Compound  Space group  Functional  Result
Cs2Ga6Ge3Te14  No. 164  r²SCAN+rVV10  avg. Bader charge (Cs) 0.81 e; avg. Bader charge (Ga) 0.68 e; avg. Bader charge (Ge) 0.39 e; avg. Bader charge (Te) -0.49 e
Sc2Nb4In3C3  No. 15  r2SCAN  avg. Bader charge (Sc) 1.57 e; avg. Bader charge (Nb) 1.24 e; avg. Bader charge (In) -0.73 e; avg. Bader charge (C) -1.97 e
FeV2O4  No. 15  r²SCAN+U  avg. Bader charge (Fe) 1.44 e; avg. Bader charge (V) 1.93 e; avg. Bader charge (O) -1.32 e
K2CuCr2O8·2H2O  No. 2  r²SCAN+U  avg. Bader charge (K) 0.88 e; avg. Bader charge (Cu) 1.35 e; avg. Bader charge (Cr) 2.19 e; avg. Bader charge (O) -1.01 e; avg. Bader charge (H) 0.64 e
Zr4CoPdAs2  No. 6  r2SCAN  avg. Bader charge (Zr) 1.51 e; avg. Bader charge (Co) -1.41 e; avg. Bader charge (Pd) -1.62 e; avg. Bader charge (As) -1.51 e
strontium titanate  No. 11  r2SCAN  avg. Bader charge (Sr) 1.65 e; avg. Bader charge (Ti) 2.25 e; avg. Bader charge (O) -1.30 e
Sm2Co5Ga2  No. 166  r2SCAN  avg. Bader charge (Sm) 1.37 e; avg. Bader charge (Co) -0.48 e; avg. Bader charge (Ga) -0.17 e
K5Pa3Te8  No. 166  r²SCAN+rVV10  avg. Bader charge (K) 0.79 e; avg. Bader charge (Pa) 1.89 e; avg. Bader charge (Te) -1.20 e
Ca3Pt4Ge4  No. 71  r2SCAN  avg. Bader charge (Ca) 1.39 e; avg. Bader charge (Pt) -0.94 e; avg. Bader charge (Ge) -0.10 e
MoRh6Zn  P4/mmm  r2SCAN  avg. Bader charge (Mo) 1.10 e; avg. Bader charge (Rh) -0.27 e; avg. Bader charge (Zn) 0.49 e
Hf3Zn7Al2  No. 166  r2SCAN  avg. Bader charge (Hf) 1.16 e; avg. Bader charge (Zn) -0.65 e; avg. Bader charge (Al) 0.52 e
TaNb2Pd8  No. 12  r2SCAN  avg. Bader charge (Ta) 1.59 e; avg. Bader charge (Nb) 1.40 e; avg. Bader charge (Pd) -0.55 e
La4AgSe2S  No. 10  r²SCAN+rVV10  avg. Bader charge (Ag) -1.53 e; avg. Bader charge (La) 1.52 e; avg. Bader charge (Se) -1.49 e; avg. Bader charge (S) -1.57 e
KTl2Sn2Br7  No. 44  r²SCAN+rVV10  avg. Bader charge (K) 0.89 e; avg. Bader charge (Tl) 0.67 e; avg. Bader charge (Sn) 1.15 e; avg. Bader charge (Br) -0.65 e
Er4Rh7Sb6  No. 229  r2SCAN  avg. Bader charge (Er) 1.66 e; avg. Bader charge (Rh) -0.76 e; avg. Bader charge (Sb) -0.22 e
CaPdSi  No. 14  r2SCAN  avg. Bader charge (Ca) 1.39 e; avg. Bader charge (Pd) -1.10 e; avg. Bader charge (Si) -0.29 e